Simulation summary

- gas-phase reaction Ti(NHEt)(NMe2)3 → TiH(NMe2)3 + HN=CHMe: transition-state theory on r²SCAN-D4//PBE0-D3(BJ) (remark: not checked against measurements; the saddle lies below the separated products) log10 of the high-pressure-limit rate constant in s⁻¹ at 200 °C -7.8, log10 of the high-pressure-limit rate constant in s⁻¹ at 300 °C -4.2, log10 of the high-pressure-limit rate constant in s⁻¹ at 400 °C -1.6
- a-GeS2, one H2 molecule, at one cell's bottleneck, centred 2.47 Å from the nearest atom of the undisturbed glass, closest contact H to S 2.48 Å: r²SCAN on r²SCAN+rVV10 geometries (remark: not checked against measurements; a learned potential made the glass) permeation barrier (highest point on the lowest-barrier path through the glass, relative to the free gas) 0.28 eV, Ea for diffusion (highest transition state on the easiest route through the glass vs. the most stable site) 0.29 eV
- non-crystalline In-Ga oxide of metal composition In:Ga = 1:1, O atom (bonded to 1 In and 2 Ga; 3.16 Å from the defect) at an O vacancy (charge 0; the missing O was bonded to 2 In and 1 Ga; nearest metals In at 1.8 Å, In at 2.3 Å, Ga at 3.0 Å, Ga at 3.1 Å and Ga at 3.3 Å): r2SCAN (remark: such values missed their lab check; a learned potential made the glass) ¹⁷O quadrupolar coupling constant C_Q 6.15 MHz, η (EFG) 0.36
- methylated amorphous SiO2 (a model of SiOCH), with 2.8 Si-CH3 and 1.4 OH per nm², bis(acetylacetonato)dicarbonylruthenium adsorbed, 1.45 nm² cell: rev-vdW-DF2//r²SCAN+rVV10 (remark: not checked against measurements; one patch of a glass that a learned potential made; the slab may have a lower form) adsorption energy of the intact molecule, negative when bound -0.96 eV
- bare (0001) surface of α-Al2O3, I atom (in I3Ti; bonded to Ti, and to Al of the surface; one of 3 alike) of reacted TiI4 (split into I3Ti (on Al and O) and I (on Al)), coverage 0.73 per nm²: PBEsol ΔSCF on r²SCAN+rVV10 geometries (remark: not checked against measurements; other products may be lower; less sure, as electrons probably drifted into a level that the hole pulls down) core-level I 3d5/2 binding-energy shift (relative to I bonded to Ti in gaseous titanium tetraiodide) -0.83 eV
- the gas-phase dissociation Si2H5⁻ → SiH3SiH + H⁻: ωB97M-V//ωB97X-D3(BJ) (remark: not checked against measurements) dissociation energy D_0 4.03 eV
- AsO2 + F⁺ dissociation channel of isolated AsO2F⁺: ωB97M-V//ωB97X-D3(BJ) (remark: not checked against measurements) dissociation energy D_0 9.01 eV
- bare W(110) against amorphous Si3N4 having 4.3 NH2 and 4.3 NH sites per nm², initial uptake of HfCl4 after the inhibitor 1,3-diisopropylimidazol-2-ylidene (100 Pa; a full layer wherever it stays), precursor at 10 Pa: transition-state theory on optB88-vdW//r²SCAN+rVV10 (no better than guessing on published processes) (remark: r2SCAN+rVV10 missed its lab check on sticking probabilities; first steps on ideal surfaces, not a film's selectivity; one patch of a glass that a learned potential made; the slab has a lower form; this approach missed its lab check on selectivity; uptake on Si3N4 may be too high; uptake on W(110) may be too high) log10[uptake rate on W(110) / uptake rate on Si3N4] at 150 °C 0.0, log10[uptake rate on W(110) / uptake rate on Si3N4] at 250 °C 0.0, log10[uptake rate on W(110) / uptake rate on Si3N4] at 350 °C -0.4